Computed values

When a C dangling bond (backed by three Si) with added SH near the interface of SiO2 on the polar faces of 4H-SiC (0.9 Å into the 4H-SiC from interface 2, the C face, (000-1), of 4H-SiC against SiO2) is calculated with r2SCAN (remark: one site in one model; this method missed its lab check), the S–H bond length in charge state 0 is 1.342 Å, the harmonic S-H bond-stretching frequency, q = 0 is 2539 1/cm, the anharmonic S–H stretching frequency, charge state 0 is 2357 1/cm, the harmonic S-D stretching-mode wavenumber in the 0 charge state is 1823 1/cm and the anharmonically corrected S-D stretch wavenumber for charge state 0 is 1731 1/cm.